compound; system; theory; remark; result
clean AlN (10-10); reaction Mg (adatom) + Al (top layer) → Mg (top layer) + Al (adatom) (an adatom's exchange into the top layer), 1.23 nm² surface cell; r²SCAN+rVV10; -; "zero-point correction to the activation barrier (from an intermediate) -0.05 eV; zero-point vibrational energy (ZPVE) correction to the reaction energy 0.01 eV"
Si(001)-(2×1):H surface, apart from the reacting sites; reaction Si3H8(g) → SiH(SiH3)2* + H* (dissociative adsorption) at the two atoms of one dimer (bare Si and bare Si), 2.36 nm² surface cell; r²SCAN+rVV10; -; "ΔE_ZPE of the intrinsic activation barrier (adsorbed state → TS) -0.04 eV; change in the transition-state energy on including ZPE, versus separated reactants -0.01 eV; change in the pre-reaction adsorption energy on including ZPE 0.03 eV; ZPE(product) − ZPE(separated reactants) 0.05 eV"
Al(111) with a terrace F coverage of 3.6 nm⁻²; etch step *AlF + *F → AlF2(g) (the Al is an adatom, and takes F from the terrace), 1.10 nm² surface cell; r²SCAN+rVV10; the saddle may be that of another motion; zero-point correction to the activation barrier -0.01 eV
α-cristobalite SiO2(101) with 4.9 Cl per nm²; etch step (*O)3SiCl + H2O(g) → (*O)3Si(OH) + HCl(g) (H2O replacing Cl), 1.63 nm² cell; r²SCAN+rVV10; -; "change in zero-point energy from the adsorbed state to the transition state -0.04 eV; difference in zero-point vibrational energy between the transition state and the separated reactants 0.02 eV; ZPE contribution to the adsorption energy of the unreacted adsorbed state 0.06 eV; change in zero-point energy from the separated reactants to the separated products -0.05 eV"